First-principles data

Compound, Symmetry, System, Method, Remark, Result
A15 Nb3Si, -, "As_Si, 1 of 8 replaced", DFT-LDA, -, density of states within about 0.4 eV of the Fermi level 1.064 states/eV per atom
Rb3NbS2Te2, "Fmm2, #42", -, r²SCAN+rVV10, -, formation energy -1.24 eV per atom
CdZn2S3(100), "Imm2, #44", thickness t = 3.9 Å, HSE06 hybrid DFT, -, mean distance to the nearest neighbour 2.293 Å; distance between the film's outermost nuclei 2.253 Å; shortest distance between two atoms 2.256 Å
NbMo2Se6, "Cm, #8", "isolated sheet, 1L", HSEsol, -, calculated band gap 0.00 eV
HfSeH2, R-3m, "sheet, 1 layer", rVV10, -, mean electron effective mass 0.94 electron masses
Cu4Cd2TiSnSe4Te4, "Amm2, #38", -, r2SCAN meta-GGA, -, energy of mixing from Cu2CdSnSe2Te2 and Cu2CdTiSe2Te2 in the Fmm2 structure 1.888 meV/atom
CaLa3Pt2, "Pmc21, #26", "neutral Ca_Pt (next to 2 Ca and 5 La), 24-atom supercell", HISS, -, density of states within about 0.4 eV of the Fermi level 0.729 states/eV per atom
Fe2Si(11-20), "P-3m1, #164", thickness t = 3.9 Å, HSE06 hybrid DFT, doubtful, work function 4.49 eV
PtAg2(10-11), "P-3m1, #164", thickness t = 11.4 Å, DFT (PBEsol), -, calculated band gap 0.00 eV
WPd12In3, "P4/mmm, #123", "neutral In_Pd (site 1 of 5), 32-atom supercell", r²SCAN+rVV10, -, density of states within about 0.4 eV of the Fermi level 0.492 states/eV per atom
SnSi5CGe5, "Pmm2, #25", "neutral v_Si (site 1 of 5), pure-element reservoirs, 48-atom supercell", HSE06 hybrid DFT, doubtful: it includes the strain energy of another functional's geometry, formation energy 2.87 eV
Hf2Ge, "I4/mcm, #140", "Na_Hf, 1 of 16 replaced", DFT (PBEsol), -, substitution energy 3.27 eV
Na2ZnSiSe4(100), "I-4, #82", thickness t = 13.3 Å, HISS, -, ionization potential 6.71 eV
TaNi2P2(11-20), "P-3m1, #164", thickness t = 14.6 Å, PET-OMat-S (machine-learned potential), -, surface energy 1.27 J/m²
Cd4Zn2S3Te3, P1, "Ag substituting for Cd (site 3 of 4), 1 in 8", PET-OMAD-S+D3(BJ) (machine-learned potential), -, substitution energy 1.27 eV
PbO, "Pnma, #62", "isolated sheet, 2-layer slab", LAK, -, hole mass (harmonic mean over directions) 2.550 m_e
BaTi5O11, P21/c, "neutral Ba vacancy, 68-atom cell", HSE06 hybrid DFT, "doubtful: a hybrid seldom loses a moment, so this one has probably kept a false state from its start", calculated widest gap near the Fermi level 2.293 eV; calculated gap between filled and empty levels 2.293 eV; net spin moment of the cell 0.000 μB; largest spin moment on one atom 0.822 μB
CrMnAl, "I4mm, #107", "vanadium dopant on a chromium site, 1 of 9 replaced", PET-OMat-S (machine-learned potential), -, substitution energy -0.22 eV
MgAg2GeS4, "I-4, #82", "P_S, 1 of 16 replaced", HSE06 hybrid DFT, -, calculated widest gap near the Fermi level 1.117 eV; calculated gap between filled and empty levels 1.027 eV; net spin moment of the cell 1 μB; largest spin moment on one atom 0.336 μB
Co3Ni5, Cmmm, -, PET-OMat-S (machine-learned potential), -, formation energy 0.00 eV per atom
V3Pt5, "Amm2, #38", -, MACE-MPA-0 (machine-learned potential), -, shear modulus (Hill average) 86.78 GPa; Young's modulus (Hill average) 230.1 GPa; highest zone-centre vibration of the computed cell 199.6 cm⁻¹; Poisson's ratio (Hill average) 0.326; longitudinal speed of sound in a polycrystal 4.585 km/s; transverse speed of sound in a polycrystal 2.330 km/s
Y6GeTe3Se2, "C2/m, #12", -, WC, doubtful: it includes the strain energy of another functional's geometry, formation energy -1.59 eV per atom
IrF3(10-10), "R-3c, #167", thickness t = 5.7 Å, r²SCAN+rVV10, doubtful: it includes the strain energy of another functional's geometry, surface energy 1.74 J/m²
Fe2PdB2, "P4/mbm, #127", -, DFT (PBEsol), -, density of states within about 0.4 eV of the Fermi level 0.725 states/eV per atom; spin polarisation near the Fermi level -27.47 %; shear modulus (Hill average) 93.09 GPa; Young's modulus (Hill average) 247.7 GPa; elastic constant C11 365.7 GPa; elastic constant C12 206.3 GPa
Mg4AlTaO8, "F-43m, #216", "W_Ta, 1 of 4 replaced", DFT (PBEsol), -, net spin moment of the cell 1 μB; largest spin moment on one atom 0.448 μB
HfCu2Si2, "I4/mmm, #139", -, PET-MAD-S 1.6 (machine-learned potential), -, lowest optical phonon at the zone centre (negative if imaginary) 133.7 cm⁻¹
ordered Si0.5Sn0.5, "P3m1, #156", "neutral v_Si (site 1 of 4), 32-atom supercell", r2SCAN meta-GGA, -, mean outward shift of the defect site's first shell of neighbours -0.173 Å; largest shift of a host atom 0.381 Å
Ba2WO5, "Pnma, #62", "Li_W, 1 of 4 replaced", r2SCAN meta-GGA, -, mean distance from the doped site to its 6 nearest neighbours 2.066 Å; change in volume per atom -0.081 %
Cr2ZnC, P63/mmc, -, r2SCAN meta-GGA, -, density of states within about 0.4 eV of the Fermi level 0.722 states/eV per atom; spin polarisation near the Fermi level 23.31 %
wurtzite CdSe, P63mc, "Nb substituting for Cd, 25% Nb", PBEsol+DMFT, -, largest lasting moment of a d shell in the paramagnet 2.150 μB; largest instantaneous moment of a d shell 2.542 μB
Cs2PoCl2Br4(101), "I4/mmm, #139", thickness t = 18.8 Å, DFT (PBEsol), -, calculated smallest direct gap 2.696 eV
BeZnS2, "Cm, #8", -, r2SCAN meta-GGA, -, volume 16.8 Å³ per atom